DFT results

| formula | case | functional | remark | result |
|---|---|---|---|---|
| H interstitial in amorphous InGaZnO₄ (cooling rate 270 K/ps) | 168-atom supercell, sample 4, EF at the CBM, referenced to ½H₂ | HISS | a learned potential made the glass; not checked against measurements | E_f at the most stable site (q = +1) -1.02 eV; minimum formation energy across sites in the -1 charge state, excluding non-hydride configurations at -1 -0.20 eV |
| α-cristobalite SiO2(101) with 4.9 single silanols per nm² | reaction O-SiH2(NEt2)* + O → O-SiH(NEt2)* + OH (hydrogen abstraction by a radical; following O-H* + SiH2(NEt2)2 → O-SiH2(NEt2)* + HNEt2; the grafted Si is bonded to one O of the surface), 1.63 nm² cell | rev-vdW-DF2//r2SCAN+rVV10 | not checked against measurements | adsorption energy before reaction (negative if bound) -0.20 eV; reaction energy ΔE, separated reactants → separated products -0.64 eV |